Ti vacancy in a stack of amorphous HfO2 between TiN(001) electrodes, interface 1, first electrode layer from the oxide, 5 nitrogen and 1 oxygen neighbours, N = 8.6×10¹³ cm⁻²
functional: LAK
remark: one site in one model; not checked against measurements
formation energy at the electrode's Fermi level (against hcp Ti): 3.63 eV